Compound & Symmetry & Case & Method & Remark & Result \\
\hline
amorphous In-Ga-Zn-O (In:Ga:Zn = 1:1:2) & - & O atom (neighbours Ga at 1.95 Å (which has 4 O), In at 2.08 Å (6 O), In at 2.12 Å (5 O), Zn at 2.43 Å (4 O); 2.47 Å from the defect) at interstitial H (charge -1; as H on metal; nearest metals Zn at 1.7 Å, Ga at 1.7 Å, Zn at 2.9 Å, Zn at 3.0 Å and In at 3.3 Å) & r2SCAN & such values missed their lab check; a learned potential made the glass; usually not the lowest form at this charge; includes a lasting rearrangement of the glass & C_Q (e²qQ/h) of ¹⁷O 3.28 MHz; EFG asymmetry parameter η 0.49 \\
nitrogen vacancy near the Si3N4/Si(111) interface & - & 4.2 Å into the amorphous Si3N4 from interface 2, at a site bonded to 3 Si & HSE06 & one site in one model; includes a wider rearrangement of the stack; not converged with the cell's size; this method missed its lab check & 1D configuration coordinate offset ΔQ, charge states +1/0 2.6 amu^½ Å \\
AlMe2(OiPr) adsorbed on 4H-SiC(0001), with one OH on each top Si atom & - & coverage 1.02 per nm², intact & r2SCAN+rVV10 & an idealized termination & shortest adsorbate–surface Al–O distance 1.93 Å; shortest donor-H-to-acceptor distance in O-H···O hydrogen bonds from the surface 1.59 Å; largest adsorption-induced change in Al-O bond length 0.095 Å; largest adsorption-induced change in C-O bond length 0.030 Å; largest adsorption-induced change in Al-C bond length 0.022 Å \\
adsorbed CH3N(C)CHCN(CH)CH3 on Co(0001) & - & - & rev-vdW-DF2 & - & q_ads (Bader) -0.88 e; ΔΦ (after minus before adsorption) at one adsorbate per 0.85 nm² -1.83 eV; wavenumber of the stiffest harmonic adsorbate mode 3084 1/cm \\
elemental silicon & Fd-3m, no. 227 & Te solute atom at an Si lattice site, coherent TB on (111),, charge 0 & r2SCAN (VASP) & not checked against measurements; no larger than its uncertainty & change in fault energy per 1% of sites, estimated for a dilute random solid solution 0.2 mJ/m² \\
Ruddlesden–Popper (RP) compound Sr5Ti4O13 & - & (001) film clamped to the lattice of SrMoO3, space group Cmc21 & r2SCAN+rVV10 & not checked against measurements & strain energy relative to the unstrained cell 141.2 meV per formula unit; avg. in-plane stress (tensile +, compressive −) 4.2 GPa; applied biaxial strain (positive for tension) 1.75 % \\
gallium mononitride & - & W interstitial, net spin 0 μB at charge +4 and 1 μB at charge +3, in a metastable form at charge +3 & HSE06 & the carrier changes its orbital on the way; from an extrapolated curve; such barriers missed their lab check, and real ones can be far lower & classical electron trapping barrier from configuration-coordinate potential energy curves, defect charge +4 before capture 0.21 eV \\
Zn substitutional at the Sn site of freestanding single-layer 1T-SnS2 & - & - & r2SCAN+rVV10 & not checked against measurements & formation energy when neutral (from hcp Zn and α-Sn) 1.68 eV \\
gas-phase reaction SF3 → SF2 + F & - & - & PBE0-D3(BJ) & - & d(S-F) to the leaving ligand in the reactant 1.659 Å; overall Wiberg-Mayer bond order between the leaving ligand and the rest of the complex 0.67; k_rel (relaxed force constant) of the bond undergoing dissociation 313 N/m; Bader fragment charge of the leaving ligand before dissociation -0.64 e; ΔE_elec for dissociation into unrelaxed fragments 278 kJ/mol \\
surface reaction TiH(NH)_ads → TiH_ads + NH_ads at the N/Ti-terminated (100) surface of TiN & - & - & harmonic transition-state theory on r2SCAN+rVV10//rev-vdW-DF2 & the same calculation in rev-vdW-DF2 missed its lab check on barriers & log10(k_f/s⁻¹) at 200 °C -13.5; log10(k_f/s⁻¹) at 300 °C -8.9; log10(k_f/s⁻¹) at 400 °C -5.7; log10 of the site-normalized backward rate constant in s⁻¹ at unit coverages, 300 °C 10.9 \\
Pca21-phase HfO2 doped with 6.25% La and 6.25% Gd (cation-site basis) and containing 3.12% compensating O vacancies (O-site basis) & - & stress-free, one quasi-random Hf28La2Gd2O62 cell, uniform polarization reversal with the polar and spacer layers swapping roles & HSE06 on r2SCAN+rVV10 geometries & includes an atom's hop to another site; 4f levels left out & calculated E_gap (at the transition state) 5.5 eV \\
the reaction CH2N* → CH2* + N* on Si-terminated ZrSi2(021) (axes c < a < b) & - & - & harmonic transition-state theory on r2SCAN+rVV10//rev-vdW-DF2 & the same calculation in rev-vdW-DF2 missed its lab check on barriers & log10(k_f/s⁻¹) at 200 °C 4.8; log10(k_f/s⁻¹) at 300 °C 6.2; log10(k_f/s⁻¹) at 400 °C 7.3; log10 of the site-normalized backward rate constant in s⁻¹ at unit coverages, 300 °C -0.5 \\
F-covered Al(110) at a coverage of 17.8 F atoms/nm², starting from the clean surface & - & 0.90 nm² cell & RPBE//r2SCAN+rVV10 & a rebuilt layer, which a real surface needn't reach; r2SCAN+rVV10 missed its lab check on level shifts & work function 3.78 eV; work function change relative to the unmodified surface -0.25 eV \\
C + Lu system (two neutral atoms in free space) & - & lowest electronic state found, relative to the separate atoms & scalar-relativistic LDA & not checked against measurements & interaction energy at a separation of 0.2 Å 6866.8 eV; interaction energy at a separation of 0.25 Å 4160.3 eV; interaction energy at a separation of 0.3 Å 2702.0 eV; interaction energy at a separation of 0.35 Å 1822.4 eV; interaction energy at a separation of 0.4 Å 1258.1 eV; interaction energy at a separation of 0.45 Å 889.1 eV \\
m-HfO2(001) on a-SiO2 & - & O atom (bonded to 1 Si at 1.65 Å and 2 Hf at 2.11 to 2.44 Å; 1.5 Å from the defect's centre; 0.3 Å into the monoclinic HfO2 from the interface) at an O vacancy (charge +2; 1.8 Å into the monoclinic HfO2 from the interface) in a stack & r2SCAN ΔSCF on HSE06 geometries & atoms' shifts narrowly missed their lab check; one small model of the interface; atoms move off their sites & O 1s core-level shift relative to the mean binding energy inside the defect-free monoclinic HfO2 1.71 eV \\
unsupported 5-cation-layer ZrO2 (111) slab cleaved from the centrosymmetric orthorhombic Pbcn phase & - & indexed on a 5.0 × 5.6 × 5.2 Å cell, with 2 H2O taken up on each face per 48 Å² cell & r2SCAN+rVV10 & not checked against measurements & bulk energy of the parent phase with respect to monoclinic P21/c bulk 142.5 meV per cation \\